DFT results

Ir2 Zn11 [I-43m] by DFT (r2SCAN) => N(E<sub>F</sub>) 0.29 per eV per atom
Al2 La1 Mg4 [Cmmm] by DFT (r2SCAN) => V<sub>zz</sub>(La) 6.31 ×10²¹ V/m², EFG asymmetry parameter η at the La site 0.07, absolute value of the nuclear quadrupole coupling constant of lanthanum 31.4 MHz, highest pure quadrupole resonance frequency of lanthanum 6.73 MHz, V<sub>zz</sub>(Al) 0.24 ×10²¹ V/m², EFG asymmetry parameter η at the Al site 0.46
Cs1 F1 Rb2 Te1 [P4/mmm] by hybrid DFT (HSE06) => computed direct gap E<sub>g</sub>^dir 2.96 eV, computed E<sub>g</sub> (with SOC) 2.70 eV, computed SOC-corrected minimum direct gap 2.70 eV
Al4 Pt1 Ru1 Y2 [Amm2] by DFT (r2SCAN) => L* value 77, redness (a*) 1, b* 3, C* 3
F4 Mo1 O2 Rb2 [Cmc2<sub>1</sub>] by DFT (r2SCAN) => formation energy -2.79 eV atom⁻¹
Cd4 Po1 Se3 [Pmm2] by r2SCAN+rVV10 => average net Bader charge per Cd atom 0.73 e, average net Bader charge per Po atom -0.51 e, average net Bader charge per Se atom -0.81 e
Nd6 Pd13 Zn4 [Im-3m] by DFT (r2SCAN) (remark: metallic, and in good metals electrons carry most of the heat) => B/G 2.58, v<sub>l</sub> 4.28 km s⁻¹, shear wave velocity 2.16 km s⁻¹, average acoustic velocity 2.43 km s⁻¹, characteristic Debye temperature Θ 269 K, lower limit of lattice thermal conductivity 0.67 W/mK
Ge6 Ni6 Zr1 [P6/mmm] by DFT (r2SCAN) => imaginary part of the interband dielectric function at 0.5 eV 40, imaginary part of the interband dielectric function at 0.75 eV 23, imaginary part of the interband dielectric function at 1 eV 20, imaginary part of the interband dielectric function at 1.25 eV 27, imaginary part of the interband dielectric function at 1.5 eV 23, imaginary part of the interband dielectric function at 2 eV 23
F6 H3 O4 S1 Sb1 [P-1] by r2SCAN+rVV10 => energy above the hull (EAH) 0.0 meV per atom, atomisation energy per atom 3.78 eV atom⁻¹, crystallographic density D<sub>x</sub> 3.22 g cm⁻³, ΔH<sub>f</sub> (incl. SOC) -1.803 eV atom⁻¹
Br6 Ca1 In1 Y1 [P-31c] by r2SCAN+rVV10 => formation energy -1.86 eV atom⁻¹
Ba2 Cu1 F14 Fe2 [C2/c] by hybrid DFT (HSE06) => maximum absolute site-projected moment within Fe spheres 3.66 Bohr magnetons, maximum absolute site-projected moment within Cu spheres 1.24 Bohr magnetons, maximum absolute site-projected moment within F spheres 0.14 Bohr magnetons
Cu1 Ga1 Si2 Sr1 [I-4m2] by DFT (r2SCAN) => maximum ρλ over the transport axes 35.9 ×10⁻¹⁶ Ω m²
Bi1 In1 S5 Sr2 [Cmc2<sub>1</sub>] by r2SCAN+rVV10 => per-atom electron population of the occupied S(3p) states 5.0, occupied S 3p band centre relative to the VBM -2.09 eV
C<sub>13</sub>H<sub>20</sub>O<sub>7</sub> [P2<sub>1</sub>] by r2SCAN+rVV10 => average net Bader charge per C atom 0.53 e, average net Bader charge per H atom 0.06 e, average net Bader charge per O atom -1.14 e
C10H8ClNO [P-1] by r2SCAN+rVV10 => electron density-of-states effective mass 9.1 m0, conduction-band effective DOS at 300 K 6.8e+20 per cm³, energy separation between the two lowest conduction bands 0.00 eV, hole effective mass m<sub>h</sub>* 8.4 m0, hole density-of-states effective mass 10 m0, effective density of states in the valence band at 300 K 8.4e+20 per cm³
MnHfV2O6 [P1] by r2SCAN+U => V<sub>zz</sub>(Mn) 3.60 ×10²¹ V/m², EFG asymmetry parameter η at the Mn site 0.10, absolute value of the nuclear quadrupole coupling constant of manganese 28.7 MHz, highest pure quadrupole resonance frequency of manganese 8.60 MHz, V<sub>zz</sub>(Hf) 19.1 ×10²¹ V/m², EFG asymmetry parameter η at the Hf site 0.12
Mg1 Ni1 Sc1 Zn1 [F-43m] by DFT (r2SCAN) => Re ε<sub>r</sub> at 633 nm wavelength -5.2, absorptive part ε<sub>2</sub> of the complex permittivity for 633 nm light 10
Eu3MnAlS7 [P63] by DFT (r2SCAN) => V<sub>zz</sub>(Mn) -0.15 ×10²¹ V/m², EFG asymmetry parameter η at the Mn site 0.00, absolute value of the nuclear quadrupole coupling constant of manganese 1.20 MHz, highest pure quadrupole resonance frequency of manganese 0.359 MHz, V<sub>zz</sub>(Al) -0.35 ×10²¹ V/m², EFG asymmetry parameter η at the Al site 0.00
Au1 Cs1 N12 [C2/c] by DFT (r2SCAN) => hole mass 15° off [101] 9.7 m0, hole mass along the b-axis 14 m0, m<sub>h</sub>* (22° from c) 28 m0
Bi5 La6 Sn1 [C2/m] by r2SCAN+rVV10 => per-atom electron population of the occupied La(5d) states 2.0, per-atom electron population of the occupied La(4f) states 0.1, normalized first moment of the occupied La 4f projected density of states about E<sub>F</sub> -0.85 eV, per-atom electron population of the occupied Sn(5s) states 1.4, normalized first moment of the occupied Sn 5s projected density of states about E<sub>F</sub> -6.23 eV, per-atom electron population of the occupied Sn(5p) states 3.0
Sc3IrPd2 [Cmmm] by DFT (r2SCAN) => σ<sub>abs</sub>/V for a small spherical nanoparticle in water at λ = 400–700 nm 27 μm²/μm³, σ<sub>abs</sub>/V for a small spherical nanoparticle in water at λ = 700–1350 nm 6.5 μm²/μm³
Mo1 Nb4 Ru1 [P4/mmm] by DFT (r2SCAN) => Fermi-level DOS projected onto Nb 4d orbitals (per eV per Nb atom) 0.41, Fermi-level DOS projected onto Mo 4d orbitals (per eV per Mo atom) 0.32, Fermi-level DOS projected onto Ru 4d orbitals (per eV per Ru atom) 0.43
Ti2MoFe [Pmma] by DFT (r2SCAN) => plasma energy 4.25 eV, square root of the mean-square Fermi velocity 3.24 ×10⁵ m/s, product of electrical resistivity ρ and carrier mean free path λ 9.98 ×10⁻¹⁶ Ω m², minimum unscreened plasma frequency 1.65 eV, largest intraband plasma frequency 5.96 eV, product of resistivity and electron mean free path along the most favourable axis 5.31 ×10⁻¹⁶ Ω m²
Cu1 Hf1 Rh1 Zr1 [F-43m] by DFT (r2SCAN) => unscreened plasma energy of the conduction electrons 4.77 eV, lowest volume plasmon energy E<sub>p</sub> 14.49 eV, plasmonic FOM (−Re ε/Im ε) at 633 nm 0.37, solar absorptance of an opaque sample 38 %, VLT (10 nm film) 42 %, average interband ε₂ between 800 and 2500 nm 47
In1 S2 Se2 Ta2 [Imm2] by DFT (r2SCAN) => C44 10.2 GPa, C55 55.0 GPa, C66 10.3 GPa
La1 Ni1 Os1 [Imma] by DFT (r2SCAN) => N(E<sub>F</sub>) 0.66 per eV per atom
AuHf3N2 [P63/mmc] by DFT (r2SCAN) => unscreened plasma energy of the conduction electrons 4.11 eV, minimum unscreened plasma energy over polarizations 3.72 eV, lowest volume plasmon energy E<sub>p</sub> 15.01 eV, plasmonic FOM (−Re ε/Im ε) at 633 nm 0.49, solar absorptance of an opaque sample 38 %, VLT (10 nm film) 30 %
NaAg2SbS4 [I-42m] by r2SCAN+rVV10 => V<sub>zz</sub>(Sb) 1.98 ×10²¹ V/m², EFG asymmetry parameter η at the Sb site 0.00, absolute value of the nuclear quadrupole coupling constant of antimony 26.0 MHz, highest pure quadrupole resonance frequency of antimony 7.80 MHz, V<sub>zz</sub>(S) 17.7 ×10²¹ V/m², EFG asymmetry parameter η at the S site 0.38
Eu1 Hg1 [Pm-3m] by DFT (r2SCAN) (remark: metallic, and in good metals electrons carry most of the heat) => B/G 1.85, v<sub>l</sub> 2.65 km s⁻¹, shear wave velocity 1.48 km s⁻¹, average acoustic velocity 1.65 km s⁻¹, characteristic Debye temperature Θ 161 K, lower limit of lattice thermal conductivity 0.33 W/mK
F4 Na1 Ni1 [P2<sub>1</sub>/c] by r2SCAN+U => per-atom electron population of the occupied Ni(3d) states 7.8, occupied Ni 3d band centre relative to the VBM -3.04 eV, per-atom electron population of the occupied F(2p) states 5.6, occupied F 2p band centre relative to the VBM -2.40 eV
Cs2 Np1 O12 Pa3 [R-3m] by DFT (r2SCAN) => formation energy -3.27 eV atom⁻¹
Cr1 Hf1 Nb1 [Imma] by DFT (r2SCAN) => per-atom electron population of the occupied Hf(5d) states 2.9, normalized first moment of the occupied Hf 5d projected density of states about E<sub>F</sub> -1.41 eV, per-atom electron population of the occupied Nb(4d) states 4.5, normalized first moment of the occupied Nb 4d projected density of states about E<sub>F</sub> -1.77 eV, per-atom electron population of the occupied Cr(3d) states 5.0, normalized first moment of the occupied Cr 3d projected density of states about E<sub>F</sub> -1.81 eV